Simulation summary

GaAlNAs (112̄0) in R3m, t_film = 5.4 Å | PBE+D3 | ionization potential: 5.0 eV
AgAl (112̄0) in R3̄m, t_film = 4.4 Å | LDA | density of states within about 0.2 eV of the Fermi energy: 0.629 states/eV per atom
PrTiO3 in R-3c | LDA | density of states within about 0.4 eV of the Fermi energy: 1.742 states/eV per atom | spin polarisation near the Fermi level: 82.58 % | maximum local spin moment: 2.201 Bohr magnetons; vs measured: PrTiO3 (phase not stated): ordered moment 1.35 μB (for Pr, 7 K, neutron diffraction)
rock-salt PbTe in Fm-3m, (001) surface, 13.1 Å film | r2SCAN+rVV10 | ionization potential: 4.8 eV; vs measured: PbTe (Fm-3m): ionisation energy 5 eV (sum of gap and electron affinity)
InGaAsSb in P3m1 | MACE-MPA-0 (machine-learned potential) | volume per atom: 30 Å³/atom
Fe₂AsI in P4mm, freestanding sheet, layer count 2 | rev-vdW-DF2 | mean nearest-neighbour (NN) spacing: 2.486 Å | geometric thickness (center to center of the outermost atoms): 9.811 Å | average interlayer distance d: 6.168 Å
Mo4S7Se in P3m1 | PBE+D3(BJ) | a-axis length: 3.164 Å | unit-cell parameter c: 24.34 Å
CGeSi4 in Imm2, (100) surface, 5.4 Å film | GGA-PBE | work function: 4.8 eV
In₂PSb in R3m | LDA | volume per atom: 29 Å³/atom
Ag₅Pb₂O₆ in P3̄1m | r²SCAN | density of states within about 0.4 eV of the Fermi energy: 0.100 states/eV per atom
ilmenite-type MgSnO3 in R-3 | HSE06 | computed band-gap energy: 4.2 eV; vs measured: MgSnO3 (phase not stated): optical gap 3.38 eV (film, direct allowed, spray-deposited from 1:1 Mg:Sn solution, annealed at 500 C, Tauc plot)
RuWO₅ (010) in Amm2, t_film = 7.8 Å | LDA (remark: doubtful: it includes the strain energy of another functional's geometry) | surface energy σ: 1.0 J m⁻²
C54 titanium disilicide (010), t_film = 6.1 Å | MACE-MPA-0 (machine-learned potential) | surface energy σ: 2.0 J m⁻²
HgZnTe2 in P-4m2 | GGA-PBE | a-axis length: 4.524 Å | unit-cell parameter c: 6.456 Å
Hf₃CN₂ (010) in Immm, t_film = 6.9 Å | GGA-PBEsol (remark: doubtful: it includes the strain energy of another functional's geometry) | surface energy σ: 1.9 J m⁻²
WTiC₂ in P6̄m2, neutral Ti-on-W antisite defect, calculated in a cell of 32 atoms | r²SCAN | average displacement of first-nearest-neighbor atoms away from the defect site: 0.019 Å | largest displacement magnitude among host-lattice atoms: 0.046 Å
C11b molybdenum digermanide (110), t_film = 11.8 Å | r²SCAN (remark: doubtful: it includes the strain energy of another functional's geometry) | surface energy σ: 1.8 J m⁻²
BiF3 in Pnma, (001) surface, 7.6 Å film | WC | electron affinity χ: 3.1 eV
BiSb₃Se₃Te₃ in Pm, neutral interstitial Bi, supercell size: 40 atoms, reference: pure elements | revPBE+D3(BJ) (remark: doubtful: it includes the strain energy of another functional's geometry) | formation energy: 1.9 eV
GeSi₃C in P1, S substitutional on C (next to 3 Ge and 1 Si), substitution level 1/6 | MACE-MPA-0 (machine-learned potential) (remark: doubtful: it relaxed to a cell whose proportions differ from the given one's by over 8%) | energy of substitution: -0.7 eV
C15 CsBi₂, Sb substitutional on Bi, substitution level 1/16 | GGA-PBE (remark: doubtful) | density of states within about 0.4 eV of the Fermi energy: 0.377 states/eV per atom
TaSTe in R3m, freestanding sheet, layer count 2 | optB86b-vdW | density of states within about 0.2 eV of the Fermi energy: 0.952 states/eV per atom
Zn₅SeTe₄ in Imm2 | GGA-PBEsol | a-axis length: 4.227 Å | lattice parameter b: 21.12 Å | unit-cell parameter c: 5.955 Å | density ρ: 5.723 g/cm³ | mean nearest-neighbour (NN) spacing: 2.551 Å | minimum distance between any two atoms: 2.453 Å
NbTi₃Si₂Ge₂ in Pm, Cu substitutional on Si (site 1 of 2), substitution level 1/8 | PET-OMat-S (machine-learned potential) | energy of substitution: 0.7 eV
Sb₂BiBrI₂ (100) in P2₁, t_film = 8.7 Å | PBE+D4 | ionization potential: 5.4 eV
PbSb2O6 in P-31m | GGA-PBE | a-axis length: 5.382 Å | unit-cell parameter c: 5.471 Å | density ρ: 6.614 g/cm³ | mean nearest-neighbour (NN) spacing: 2.089 Å | average distance between Sb and its 6 nearest neighbours: 2.025 Å; vs measured: a = 5.298, c = 5.375 Å (hexagonal, X-ray diffraction)
CaAl₂Si₂ in P3̄m1 | RPBE | density of states within about 0.2 eV of the Fermi energy: 0.120 states/eV per atom
KHgAs (112̄0) in P6₃/mmc, t_film = 9.0 Å | PBE+D3 | electron affinity χ: 3.1 eV
WSiC₂ in P3m1, N substitutional on C (next to 3 Si and 1 W), substitution level 1/16 | GGA-PBE | a-axis length: 3.091 Å | unit-cell parameter c: 11.22 Å | mean dopant–neighbour distance over the 4 closest atoms: 1.952 Å | ΔV_atom/V_atom: -0.794 %
Ca₂ZrHfO₆ in Fm3̄m | PET-MAD-S 1.6 (machine-learned potential) | volume per atom: 14 Å³/atom
Al₂Cu, film with its surfaces parallel to the (101) planes, ≈10-Å-thick layer | PW91 | work function: 4.5 eV
Zn₂SnSiO₆ in Cm | PBE+rVV10L (remark: doubtful: it includes the strain energy of another functional's geometry) | formation energy from the elements: -1.8 eV/atom